ordered LaSe0.5S1.5 (Pc) | MS1 (remark: doubtful: it includes the strain energy of another functional's geometry) | mixing energy relative to LaSe2 and LaS2 in the P21/c structure -5.885 meV atom⁻¹